| crystal | symmetry | functional | heat of formation [eV/atom] |
|---|---|---|---|
| BaPdO3 | P63mc | optB88-vdW | -1.89 |
| PdPt7In4 | No. 2 | SevenNet-0 (machine-learned potential) | -0.42 |